Computed values

formula, case, theory, remark, pre-reaction complex (PRC) formation energy from the free gas molecule and the empty glass host [eV]
a-Al2O3, "reaction Al-O + H2O → Al-OH + H-O of one molecule with one Al-O bond, for cleavage of one 1.83 Å bond chosen for its low transition- and final-state energies, with attack on Al bound to 5 O and the leaving O bridging 3 Al at 118° and 148° to the cleaved bond", r2SCAN+rVV10, not checked against measurements; a learned potential made the glass; other bonds change too; the search is unsure in glasses with a metal; includes a lasting rearrangement of the glass, -1.05